DFT results

Calculations on V_O in an W(110)/a-SiO2/W(110) stack with 1.8 extra O atoms per nm² (6.0 Å from the electrode's outer plane at interface 2, in the amorphous SiO2, at a site bonded to 2 Si, 8.8×10¹³ per cm²) with LAK (remark: one site in one model; not checked against measurements) yield a formation energy at the electrode's Fermi level (against O2 molecules) of 5.45 eV, a scavenging energy to move this site's O into the electrode (negative if favourable) (between the electrode's inner atoms) of 6.15 eV and an energy to move this site's O to the nearer interface (negative if favourable) of 1.39 eV. With DFT (PBEsol), we obtain for Al on Ti's site in a stack of amorphous HfO2 between TiN(001) electrodes (in the electrode's outer plane at interface 1, at a site bonded to 5 N + 1 O, 8.6×10¹³ per cm²) (remark: one site in one model; not checked against measurements) a formation energy at the electrode's Fermi level (against fcc Al and hcp Ti) of 1.68 eV. With HSE06 hybrid DFT, we obtain for Mo on Si's site in a stack of amorphous SiO2 between Mo(110) electrodes with 1.8 more O per nm² (9.1 Å from the electrode's outer plane at interface 1, in the amorphous SiO2, at a site bonded to 4 O, 8.9×10¹³ per cm²) (remark: one site in one model; includes a wider rearrangement of the stack; a hybrid's energy for a metal is a doubtful reference; not checked against measurements) a formation energy at the electrode's Fermi level (against bcc Mo and Si) of 5.12 eV. Calculations on O substituting for N in a stack of orthorhombic Hf0.5Zr0.5O2 sandwiched between TiN(111) electrodes (1.2 Å inside the electrode from interface 1, at a site bonded to 6 Ti, 6.3×10¹³ per cm²) with HSE06 hybrid DFT (remark: one site in one model; run without spin; not checked against measurements) yield a formation energy at the electrode's Fermi level (against O2 molecules and N2 molecules) of -1.13 eV. Calculations on Mo(110)/m-HfO2(010)/Mo(110) stack with an interstitial H (1.2 Å from the electrode's outer plane at interface 1, 9.4×10¹³ per cm²) with r2SCAN meta-GGA (remark: one site in one model; not checked against measurements) yield a formation energy at the electrode's Fermi level (against H2 molecules) of -0.65 eV. Calculations on La on Hf's site in a stack of amorphous HfO2 between Ru(0001) electrodes (2.6 Å from the electrode's outer plane at interface 1, at a site bonded to 5 O + 3 Ru, 10.5×10¹³ per cm²) with r2SCAN meta-GGA (remark: one site in one model; includes a wider rearrangement of the stack; not checked against measurements) yield a formation energy at the electrode's Fermi level (against double hcp La and hcp Hf) of -0.31 eV. With HSE06 hybrid DFT, we obtain for La on Zr's site in a stack of monoclinic ZrO2(010) between TiN(001) electrodes (10.7 Å from the electrode's outer plane at interface 2, in the monoclinic ZrO2, at a site bonded to 7 O, 9.2×10¹³ per cm²) (remark: one site in one model; includes a wider rearrangement of the stack; a hybrid's energy for a metal is a doubtful reference; not checked against measurements) a formation energy at the electrode's Fermi level (against double hcp La and hcp Zr) of 0.24 eV. With LAK, we obtain for interstitial-type N defect in an electrode/dielectric/electrode stack of Mo(110) and amorphous Al2O3 (1.3 Å from the electrode's outer plane at interface 1, 8.9×10¹³ per cm²) (remark: one site in one model; not checked against measurements) a formation energy at the electrode's Fermi level (against N2 molecules) of -1.45 eV. Calculations on an O vacancy in a stack of monoclinic HfO2(010) between W(110) electrodes with 5.6 more O per nm² (4.6 Å from the electrode's outer plane at interface 2, in the monoclinic HfO2, at a site bonded to 3 Hf, 9.4×10¹³ per cm²) with r2SCAN meta-GGA (remark: one site in one model; not checked against measurements) yield a formation energy at the electrode's Fermi level (against O2 molecules) of 6.39 eV, a scavenging energy to move this site's O into the electrode (negative if favourable) (between the electrode's inner atoms) of 6.55 eV and an energy to move this site's O to the nearer interface (negative if favourable) of 2.52 eV. Calculations on an O vacancy in a stack of amorphous Al2O3 between TiN(001) electrodes with 5.2 more O per nm² (3.8 Å from the electrode's outer plane at interface 2, in the amorphous Al2O3, at a site bonded to 3 Al, 8.6×10¹³ per cm²) with LAK (remark: one site in one model; includes a wider rearrangement of the stack; not checked against measurements) yield a formation energy at the electrode's Fermi level (against O2 molecules) of 4.94 eV, a scavenging energy to move this site's O into the electrode (negative if favourable) (between the electrode's inner atoms) of 6.65 eV and a scavenging energy to move this site's O into the electrode (negative if favourable) (in a vacancy of N that the electrode already has) of 0.20 eV. Calculations on single missing O atom in a stack of amorphous HfO2 between two TaN(001) electrodes with 4.8 further O atoms per nm² (2.0 Å from the electrode's outer plane at interface 1, at a site bonded to 2 Hf + 1 Ta, 8.0×10¹³ per cm²) with LAK (remark: one site in one model; includes another atom's leaving its site; only metastable here; not checked against measurements) yield a formation energy at the electrode's Fermi level (against O2 molecules) of 4.35 eV, a scavenging energy to move this site's O into the electrode (negative if favourable) (in a vacancy of N that the electrode already has) of 2.71 eV and an energy to move this site's O to the nearer interface (negative if favourable) of 0.97 eV. Calculations on O on N's site in a stack of amorphous Ta2O5 between TiN(001) electrodes with 5.2 more O per nm² (4.3 Å inside the electrode from interface 1, at a site bonded to 6 Ti, 8.6×10¹³ per cm²) with DFT (PBEsol) (remark: one site in one model; not checked against measurements) yield a formation energy at the electrode's Fermi level (against O2 molecules and N2 molecules) of -1.48 eV.